Calculated properties

Task: estimate the RPBE on rescaled rev-vdW-DF2 geometries result for a single F-for-Ta substitution 3.3 Å deep in the N-terminated ε-TaN(10-11) slab (relaxed F position: off-site) (remark: the same calculation in rev-vdW-DF2 missed its lab check on pure metals).
Answer: incorporation energy of F in place of Ta (F supplied by gaseous HF minus ½ H2, displaced atom going to crystalline Ta) 4.37 eV

Task: estimate the r2SCAN+rVV10 on rescaled rev-vdW-DF2 geometries result for the Al-terminated Al3Ti(110) surface with one Al atom at 5.4 Å depth replaced by O (relaxed O position: off-site) (remark: the same calculation in rev-vdW-DF2 missed its lab check on pure metals).
Answer: O-for-Al substitutional energy with μ(O) = E(H2O, gas) − E(H2, gas) and μ(Al) = E(solid Al) per atom 1.64 eV

Q: What does BEEF-vdW on rescaled rev-vdW-DF2 geometries give for Nb-substituted Al3Sc(111) (one Al replaced in the terminating Al/Sc plane) (remark: the same calculation in rev-vdW-DF2 missed its lab check on pure metals)?
A: The substitution energy E_sub (Nb on the Al site, elemental solid reference states) is 1.48 eV and the segregation energy ΔE_seg referenced to a like site 4.9 Å beneath the surface (negative values favour this site) is 0.33 eV.

Task: estimate the RPBE on rescaled rev-vdW-DF2 geometries result for a single Hf_Ru defect on a site 2.3 Å under the stepped (10-15) surface of Ru (remark: the same calculation in rev-vdW-DF2 missed its lab check on pure metals).
Answer: substitution energy E_sub (Hf on the Ru site, elemental solid reference states) -1.07 eV and segregation energy ΔE_seg referenced to a like site 3.9 Å beneath the surface (negative values favour this site) -0.21 eV

Task: estimate the rev-vdW-DF2 result for one Sb atom replacing one Al atom 4.7 Å under the Al-terminated (001) face of theta-phase CuAl2 (remark: this method missed its lab check on pure metals).
Answer: substitution energy E_sub with SbH3 gas minus 3/2 H2 as the Sb reservoir and solid Al as the Al reservoir -0.55 eV

Q: What does RPBE on rescaled rev-vdW-DF2 geometries give for the Al-terminated Al3Ta(110) surface with one Al atom at 5.3 Å depth replaced by Pt (remark: the same calculation in rev-vdW-DF2 missed its lab check on pure metals)?
A: The substitution energy E_sub (Pt on the Al site, elemental solid reference states) is -0.79 eV.

Task: estimate the BEEF-vdW on rescaled rev-vdW-DF2 geometries result for a single phosphorus solute atom on a substitutional site 3.0 Å below the (100) surface of molybdenum (remark: the same calculation in rev-vdW-DF2 missed its lab check on pure metals).
Answer: substitution energy E_sub with PH3 gas minus 3/2 H2 as the P reservoir and solid Mo as the Mo reservoir -0.20 eV and segregation energy ΔE_seg referenced to a like site 4.6 Å beneath the surface (negative values favour this site) -0.51 eV

Q: What does r2SCAN+rVV10 on rescaled rev-vdW-DF2 geometries give for P in place of one Al atom 2.1 Å below the Al/Ni-terminated NiAl(110) surface (remark: the same calculation in rev-vdW-DF2 missed its lab check on pure metals)?
A: The substitution energy E_sub with PH3 gas minus 3/2 H2 as the P reservoir and solid Al as the Al reservoir is 0.70 eV and the segregation energy ΔE_seg referenced to a like site 4.2 Å beneath the surface (negative values favour this site) is -0.39 eV.

Q: What does RPBE on rescaled rev-vdW-DF2 geometries give for the Ti_Co defect 2.1 Å beneath the Al/Co-terminated (110) surface of CoAl (remark: the same calculation in rev-vdW-DF2 missed its lab check on pure metals)?
A: The Ti-on-Co substitutional formation energy E_form with chemical potentials from the elemental solids (Co ferromagnetic) is 0.47 eV and the segregation energy ΔE_seg referenced to a like site 4.1 Å beneath the surface (negative values favour this site) is -1.07 eV.

Task: estimate the RPBE on rescaled rev-vdW-DF2 geometries result for Pd in place of one Si atom in the top plane of the Si-terminated C54-TiSi2(111) surface (axes a < b < c) (remark: the same calculation in rev-vdW-DF2 missed its lab check on pure metals; the clean surface is partly reconstructed; metastable, as the impurity lies lower away from the site).
Answer: substitution energy E_sub (Pd on the Si site, elemental solid reference states) 0.20 eV and segregation energy ΔE_seg referenced to a like site 4.4 Å beneath the surface (negative values favour this site) -0.44 eV

Q: What does BEEF-vdW on rescaled rev-vdW-DF2 geometries give for the Cu_Ni defect 0.3 Å beneath the Ni/Si-terminated (111) surface of NiSi (c > a > b cell setting) (remark: the same calculation in rev-vdW-DF2 missed its lab check on pure metals)?
A: The Cu-on-Ni substitutional formation energy E_form with chemical potentials from the elemental solids (Ni ferromagnetic) is 0.83 eV and the segregation energy ΔE_seg referenced to a like site 4.0 Å beneath the surface (negative values favour this site) is -0.43 eV.

Q: What does RPBE on rescaled rev-vdW-DF2 geometries give for the Si-terminated NiSi2(111) surface with one Si atom at 1.4 Å depth replaced by N (relaxed N position: off-site) (remark: the same calculation in rev-vdW-DF2 missed its lab check on pure metals; metastable, as a structure with a displaced host atom lies lower)?
A: The substitution energy E_sub with NH3 gas minus 3/2 H2 as the N reservoir and solid Si as the Si reservoir is 3.37 eV and the segregation energy ΔE_seg referenced to a like site 4.6 Å beneath the surface (negative values favour this site) is 0.08 eV.

Q: What does r2SCAN+rVV10 on rescaled rev-vdW-DF2 geometries give for F replacing one Si atom at a depth of 0.6 Å in Ni-terminated δ-Ni2Si(100) (cell edges b₀ < a₀ < c₀, F sits off the site in the optimized structure) (remark: the same calculation in rev-vdW-DF2 missed its lab check on pure metals; the clean slab may be magnetic)?
A: The incorporation energy of F in place of Si (F supplied by gaseous HF minus ½ H2, displaced atom going to crystalline Si) is 1.83 eV.

Q: What does BEEF-vdW on rescaled rev-vdW-DF2 geometries give for B in place of one Si atom in the top plane of the Si-terminated tetragonal WSi2(112) surface (B relaxes off the site) (remark: the same calculation in rev-vdW-DF2 missed its lab check on pure metals)?
A: The substitution energy E_sub with BH3 gas minus 3/2 H2 as the B reservoir and solid Si as the Si reservoir is -0.30 eV and the segregation energy ΔE_seg referenced to a like site 4.4 Å beneath the surface (negative values favour this site) is -1.10 eV.

Q: What does BEEF-vdW on rescaled rev-vdW-DF2 geometries give for a single N_Ir defect on a site 2.2 Å under the stepped (211) surface of Ir (relaxed N position: off-site) (remark: the same calculation in rev-vdW-DF2 missed its lab check on pure metals; metastable, as the impurity lies over 1 eV lower away from the site)?
A: The substitution energy E_sub with NH3 gas minus 3/2 H2 as the N reservoir and solid Ir as the Ir reservoir is 3.89 eV and the segregation energy ΔE_seg referenced to a like site 4.6 Å beneath the surface (negative values favour this site) is -0.65 eV.

Task: estimate the rev-vdW-DF2 result for Ge substituting for one Pt atom at a depth of 4.0 Å in Si-terminated PtSi(011) (c > a > b cell setting) (remark: this method missed its lab check on pure metals).
Answer: substitution energy E_sub (Ge on the Pt site, elemental solid reference states) 3.08 eV